pristine m-ZrO$_{2}$(001), ordered monolayer of the carboxylic acid C13H26O2 (R-COOH → RCOO* + H*, R = dodecyl, H* on a surface anion), 2.48 × 10¹⁴ molecules/cm², 2 per cell by BEEF-vdW on rev-vdW-DF2 geometries (remark: this kind of calculation missed its lab check; such changes were mostly too negative; the surface may rebuild to a lower form; includes a rearrangement of the surface) → surface-dipole contribution to the work function change on coating (vacuum-level step, no band bending) -1.16 eV